First-principles data

[rev-vdW-DF2 with spin-orbit coupling] a 4-layer stack of MoSi2N4 in AbBcBbA BcCaCcB CaAbAaC BcCaCcB stacking, sites lettered from the bottom, anions in capitals (remark: not checked against measurements): mean electrostatic potential at layer 2's atoms minus layer 1's (from the bottom) = 137.0 mV, mean electrostatic potential at layer 3's atoms minus layer 2's (from the bottom) = 134.0 mV, mean electrostatic potential at layer 4's atoms minus layer 3's (from the bottom) = -133.8 mV
[HSE06 on r2SCAN geometries] a-In-Ga-O (cation ratio In:Ga = 2:1), O atom (bonded to 2 In and 1 Ga; 2.74 Å from the defect) at an O vacancy holding two H (charge 0; as two H on metals; the missing O was bonded to 1 In and 2 Ga; nearest metals Ga at 1.9 Å, Ga at 2.0 Å, In at 2.5 Å, In at 3.1 Å and In at 3.3 Å) (remark: such values missed their lab check; a learned potential made the glass): quadrupole coupling C_Q of ¹⁷O = 5.59 MHz
[PBEsol] Ir (iridium) [Fm-3m], step running along the [001] direction on the (110) facet, stepped (430) face without reconstruction, monolayer steps, 9.5 Å terrace width, mean of the 11-coordinate Ir atoms counting bonds up to 3.25 Å: outward displacement from the bulk site (normal to the vicinal surface) = 0.05 Å, mean change in its bond lengths from the bulk = -0.5 %, centre of its occupied d states (relative to the Fermi level) = -3.73 eV
[RPBE on rescaled r2SCAN geometries] NiSi (nickel monosilicide) [Pnma], defect complex of As_Si with off-centre N_Ni, MnP-type structure, 96-site supercell (remark: not checked against measurements; may include binding to the vacancy beside N; the interaction reaches far, so further shells and periodic images may matter): binding energy (of the most stable configuration found, positive if they attract) = 0.248 eV
[r2SCAN+rVV10] LiF(100), reaction Li* + F* + Htfac(g) → Li(tfac)* + HF(g) (tfac = trifluoroacetylacetonate) at a top Li atom (originally bonded to 5 F), 1.18 nm² cell (remark: not checked against measurements): reaction energy of the ligand's uptake = 0.88 eV
[transition-state theory on HSE06-D3(BJ)//r2SCAN+rVV10 with a ωB97M-V cluster correction] Ge(100)(2×1) with two H atoms per dimer (one on each Ge), etch step (*Ge)2(*GeH)GeH + HF(g) → (*Ge)2GeHF + *GeH2 (HF breaking the Ge-Ge dimer bond), computational cell spanning 1.28 nm² in the surface plane (remark: r2SCAN+rVV10 missed its lab check on barriers): log10 of the rate constant of crossing the barrier in s⁻¹ (from the adsorbed state, 25 °C) = -13.8, log10 of the rate constant of crossing the barrier in s⁻¹ (from the adsorbed state, 250 °C) = -2.6
[r2SCAN+rVV10] Mg/W co-doped tetragonal Hf0.5Zr0.5O2 (P42/nmc) with 3.12% Mg and 3.12% W on the cation sites, fully relaxed, single Hf15Zr15MgWO64 SQS: mean bond length of W = 1.835 Å, mean bond length of O = 2.122 Å
[RPBE//rev-vdW-DF2] H2 adsorbed on Mo(110) precovered with 1.7 acac per nm², 1.75 nm² cell, acac: acetylacetonate (remark: the same calculation in rev-vdW-DF2 missed its lab check on clean surfaces; it may split as it lands; the search may have missed a lower arrangement of the layer; the clean surface's cell may differ in width): change in adsorption energy from the clean surface (positive if weaker) = 0.04 eV
[r2SCAN+rVV10] borophosphosilicate glass with a 3:2:14 molar ratio of boron to phosphorus to silicon (model composition Si28B6P4O75), reaction P-O + H2S → P-SH + H-O of one molecule with one P-O bond, in the product state for a representative 1.56 Å P–O bond, attacked P coordinated by 4 O, leaving O by 1 P and 1 Si at 134° to the bond (remark: the glass is a bond-switching model): distance from the attacked P to the leaving O = 2.88 Å, distance from the attacked P to the molecule's S = 2.06 Å, distance from the molecule's S to the transferred H = 2.98 Å, distance from the leaving O to the transferred H = 0.97 Å
[LAK with a full core hole on r2SCAN geometries] a-In-Zn-O (cation ratio In:Zn = 1:2), O atom (of those within 4 Å) whose 1s level changes most at an O vacancy (charge 0) (remark: such values missed their lab check; a learned potential made the glass; some sites may ionize in a larger cell; some sites aren't minima in HSE06; some sites include a lasting rearrangement of the glass): shift of the onset of the O K-edge absorption (relative to the same atom without the defect, mean over the 8 sites where it's bonded to 2 In and 2 Zn) = -0.32 eV, shift of the onset of the O K-edge absorption (relative to the same atom without the defect, mean over the 3 sites where it's bonded to 1 In and 2 Zn) = -0.11 eV, shift of the onset of the O K-edge absorption (relative to the same atom without the defect, mean over the 9 sites where it's bonded to 1 In and 3 Zn) = -0.27 eV, shift of the centroid of the O K-edge absorption (relative to the same atom without the defect, mean over 26 sites) = 0.01 eV, shift of the centroid of the O K-edge absorption (relative to the same atom without the defect, lowest of 26 sites) = -0.23 eV, shift of the centroid of the O K-edge absorption (relative to the same atom without the defect, highest of 26 sites) = 0.35 eV
[RPBE//r2SCAN+rVV10] clean β2(2×4) reconstruction of InAs(001), neutral Ga atom on In's site, cell cross-section 2.96 nm² parallel to the surface (remark: r2SCAN+rVV10 missed its lab check): segregation energy from the sixth atomic layer to the second atomic layer (a fourfold site) (negative if favourable) = 0.16 eV, segregation energy from the sixth atomic layer to the second atomic layer (a threefold site) (negative if favourable) = 0.09 eV, segregation energy from the sixth atomic layer to the fourth atomic layer (negative if favourable) = -0.03 eV
[r2SCAN] InP (indium phosphide), P antisite on the In site complexed with a substitutional Be impurity at the In site (PIn–BeIn), charge 0, Cs symmetry, local vibrational mode: the 8th highest of 13 found about its light atoms, mostly of atoms other than the defect's Be and P, in a phonon gap (remark: its lab check passed, but had no case like this; further local modes may be missing): harmonic wavenumber = 258 cm-1
[r2SCAN on HSE06 geometries] monoclinic gallium oxide, Ga self-interstitial complexed with a substitutional N impurity at the O site (Ga_i–N_O), charge +1, spin 1/2, on the O site with 3 Ga at a mean 1.87 Å, about Cs symmetry, nucleus: O with 4 Ga at 1.89 to 2.18 Å, 3.06 Å from the atom with the most spin (remark: this charge is never the stable one): quadrupole coupling eQVzz/h of ¹⁷O = -2.41 MHz, net spin on the atom (in its Voronoi cell) = 0.059 electrons
[r2SCAN+rVV10] AlN (0001) face with adsorbed fluorine (F/top-layer Al atomic ratio = 0.75), surface Al atom (bonded to 3 N, and to C of the adsorbate; 1.8 Å below the adsorbate-free surface's top heavy atom) beside reacted InMe3 (split into C2H6In (on Al and F) and CH3 (on Al)), adsorbed at an areal density of 1.00/nm² (remark: the slab has an unscreened polarization field; other products may be lower): shortest bond length Al-N = 1.85 Å, longest bond length Al-N = 1.88 Å, bond length Al-C (to the adsorbate) = 2.35 Å
[r2SCAN+rVV10//rev-vdW-DF2] C2H5-precovered Ru(0001) (4.9 C2H5 per nm²) with adsorbed COOH, 1.02 nm² of surface per periodic cell (remark: the same calculation in rev-vdW-DF2 missed its lab check on clean surfaces; the layer has a lower arrangement that the search missed; the search may have missed a lower arrangement of the layer): formation energy (against H2O(g), CH4(g) and H2(g)) = 1.06 eV, change in adsorption energy from the clean surface (positive if weaker) = -0.05 eV
[r2SCAN] RhSi (rhodium silicide) [Pnma], Br_i diffusion, Br substitutional on a Si site by kick-out in the ground state, highest saddle of [010] migration, Br coordinated by 2 Rh + 3 Si, host Si atoms off their lattice sites: shortest Br-Rh distance = 2.25 Å, shortest Br-Si distance = 2.54 Å, distance of Br from the nearest ideal Si site (a vacated one) = 1.57 Å, length of Br's hop = 2.66 Å